DFT results

At the r2SCAN level, ReBi2O6 (space group I4/mmm, tetragonal) shows an in-plane strain ε at the best symmetry-conserving match to a cubic LaAlO3(001) substrate of 0.50 %, a minimum commensurate cell area A_min for epitaxy on cubic LaAlO3(001) within 2% strain of 14 Å², an epitaxial strain on cubic LaAlO3(001) (best simple lattice match that preserves symmetry) of 0.50 % and an ε_misfit (best simple match, cubic LaAlO3(001)) of 0.5 %.